Task: estimate the PBEsol on rescaled r2SCAN geometries result for the V_Hf–Cl complex in hafnium carbide (space group Fm-3m) (Cl in a Hf vacancy surrounded by 5 Hf and 5 C, C host atoms displaced from ideal sites, vacancy creation included, Cl supplied by HCl decomposition to H<sub>2</sub>, removed Hf to pure Hf) (remark: not checked against measurements).
Answer: solution energy (without zero-point energy) 7.88 eV and solution energy (with zero-point energy from r2SCAN) 7.89 eV

Q: What does r2SCAN meta-GGA give for the point defect Mn<sub>Si</sub> in titanium monosilicide (space group Pnma) (element-rich limits at μ<sub>i</sub> = μ<sub>i</sub>(pure element) or where a vacancy formation energy reaches zero, other compounds neglected) (remark: not checked against measurements)?
A: The solution energy (Ti-rich, Mn from bulk Mn) is 0.42 eV and the solution energy (Si-rich, Mn from bulk Mn) is 2.03 eV.

Task: estimate the RPBE on r2SCAN geometries result for Zr on Si's site in IrSi (space group Pnma) (rich limits set by the pure elements or spontaneous vacancies, ignoring other compounds) (remark: not checked against measurements).
Answer: solution energy (Ir-rich, Zr from bulk Zr) -0.55 eV and solution energy (Si-rich, Zr from bulk Zr) 0.78 eV

Q: What does r2SCAN+rVV10 on r2SCAN geometries give for an extra W atom in amorphous LaAlO3 (charge 0, mean over cells' lowest sites) (remark: not checked against measurements; a learned potential made the glass)?
A: The solution energy (against bulk W) is 4.93 eV and the solution energy (against a free W atom) is -3.42 eV.

Task: estimate the r2SCAN on r2SCAN+rVV10 geometries result for one N2 molecule in amorphous TiSi2O6 (at one cell's lowest site, centred 3.07 Å from the nearest atom of the undisturbed glass, closest contact N to O 2.94 Å) (remark: not checked against measurements; a learned potential made the glass).
Answer: solution energy (from the free gas, negative if bound) -0.08 eV

Q: What does PBEsol on r2SCAN geometries give for the point defect Zr<sub>Al</sub> in vanadium aluminum carbide (space group P6<sub>3</sub>/mmc) (remark: not checked against measurements)?
A: The solution energy (against bulk Zr and bulk Al) is 1.04 eV.

Task: estimate the r2SCAN meta-GGA result for the point defect Au<sub>Al</sub> in AlIr (space group Pm-3m) (remark: not checked against measurements; the ideal crystal is unstable in this method; may not be converged with the cell's size).
Answer: solution energy (against bulk Au and bulk Al) 3.15 eV

Task: estimate the r2SCAN meta-GGA result for Hf on Si's site in CoSi2 (space group Fm-3m) (remark: not checked against measurements).
Answer: solution energy (against bulk Hf and bulk Si) 0.71 eV

Q: What does r2SCAN meta-GGA give for a single interstitial Zn atom in a-Ta<sub>50</sub>N<sub>32</sub>O<sub>18</sub> (geometry-optimized from the largest cavities, site average) (remark: not checked against measurements; a learned potential made the glass; the glass settled further at some sites)?
A: The solution energy (against bulk Zn) is 0.87 eV.

Q: What does HSE06 on r2SCAN geometries give for an extra Ag atom in amorphous SiOₓ with x = 1.5 (charge -1, Fermi level at mid-gap, mean over cells' lowest sites) (remark: not checked against measurements; the glass is a bond-switching model)?
A: The solution energy (against a free Ag atom) is 0.55 eV.

Q: What does PBEsol on rescaled r2SCAN geometries give for the point defect I<sub>i</sub> in trinickel silicide (space group Pm-3m) (ground-state site, I source gas: I2) (remark: not checked against measurements; the lowest interstitial has a host atom off its site, which may take a high barrier to reach; the whole cell distorts with the interstitial, so it may depend much on the cell's size; the small cell strains the interstitial, raising its energy)?
A: The solution energy (without zero-point energy) is 7.31 eV and the solution energy (with zero-point energy from r2SCAN) is 7.33 eV.

Q: What does optB86b-vdW on r2SCAN geometries give for the point defect Ca<sub>Ta</sub> in tantalum disilicide (space group P6<sub>2</sub>22) (remark: not checked against measurements)?
A: The solution energy (against bulk Ca and bulk Ta) is 2.38 eV.

Task: estimate the PBEsol on r2SCAN geometries result for the point defect Ca<sub>Mo</sub> in molybdenum (space group Im-3m) (remark: not checked against measurements).
Answer: solution energy (against bulk Ca) 2.55 eV

Q: What does optB86b-vdW on r2SCAN geometries give for Y on Si's site in Ti3SiC2 (space group P63/mmc) (remark: not checked against measurements)?
A: The solution energy (against bulk Y and bulk Si) is 2.03 eV.

Q: What does r2SCAN meta-GGA give for a single Mo impurity atom in glassy SiOₓ with x = 1.75 (q = +1, midgap Fermi level, mean over the most stable site in each supercell) (remark: not checked against measurements; the glass is a bond-switching model)?
A: The solution energy (against bulk Mo) is 4.78 eV and the solution energy (against a free Mo atom) is -0.83 eV.

Task: estimate the optB86b-vdW on r2SCAN geometries result for interstitial Na in MoN (space group Pnma) (remark: not checked against measurements; the perfect host can distort, which makes this less sure; it pushes an atom of Mo off its site).
Answer: solution energy (against bulk Na) 8.08 eV

Task: estimate the r2SCAN meta-GGA result for the point defect P<sub>i</sub> in titanium disilicide (space group Fddd) (most stable configuration, P on the site of a displaced Si atom, 5 Ti and 9 Si neighboring P, host Si left off lattice positions, relative to P2 gas) (remark: not checked against measurements; the lowest interstitial has a host atom off its site, which may take a high barrier to reach; in the undisturbed crystal it would dissolve less, bind to vacancies more strongly and perhaps move faster).
Answer: solution energy (without zero-point energy) 1.05 eV and solution energy (with zero-point energy) 1.08 eV

Q: What does r2SCAN meta-GGA give for a single interstitial B atom in a-Ta<sub>2</sub>N (geometry-optimized from the largest cavities, site average) (remark: not checked against measurements; a learned potential made the glass; an estimate, as the glass settled further at some sites)?
A: The solution energy (against bulk B) is -0.43 eV.

Task: estimate the PBEsol on r2SCAN geometries result for the point defect Mg<sub>Zr</sub> in zirconium nitride (space group Fm-3m) (element-rich limits at μ<sub>i</sub> = μ<sub>i</sub>(pure element) or where a vacancy formation energy reaches zero, other compounds neglected) (remark: not checked against measurements).
Answer: solution energy (Zr-rich, Mg from bulk Mg) 1.12 eV and solution energy (N-rich, Mg from bulk Mg) -1.86 eV

Q: What does r2SCAN meta-GGA give for Mn on C's site in Ta2AlC (space group P63/mmc) (remark: not checked against measurements)?
A: The solution energy (against bulk Mn and diamond) is 6.24 eV.

Task: estimate the r2SCAN meta-GGA result for the point defect Ir<sub>Al</sub> in Al<sub>3</sub>Ni<sub>2</sub> (space group P-3m1) (most stable of the symmetry-inequivalent sites) (remark: not checked against measurements).
Answer: solution energy (against bulk Ir and bulk Al) 1.33 eV

Task: estimate the optB86b-vdW on r2SCAN geometries result for the point defect Y<sub>Os</sub> in AlOs (space group Pm-3m) (remark: not checked against measurements).
Answer: solution energy (against bulk Y and bulk Os) 1.22 eV

Q: What does PBEsol on r2SCAN geometries give for the point defect Ag<sub>Mo</sub> in trimolybdenum silicide (space group Pm-3n) (element-rich limits at μ<sub>i</sub> = μ<sub>i</sub>(pure element) or where a vacancy formation energy reaches zero, other compounds neglected) (remark: not checked against measurements)?
A: The solution energy (Mo-rich, Ag from bulk Ag) is 3.00 eV and the solution energy (Si-rich, Ag from bulk Ag) is 2.51 eV.

Task: estimate the r2SCAN meta-GGA result for the point defect Sn<sub>i</sub> in tungsten mononitride (space group Pm-3m) (remark: not checked against measurements; it pushes an atom of W off its site).
Answer: solution energy (against bulk Sn) 4.80 eV